DFT results

We ran LDA on BaAgBiSeS2 (Pm) (remark: doubtful: it includes the strain energy of another functional's geometry) and found that its mixing energy relative to BaAgBiSe₃ and BaAgBiS₃ in the P21/m structure is 12.55 meV per atom.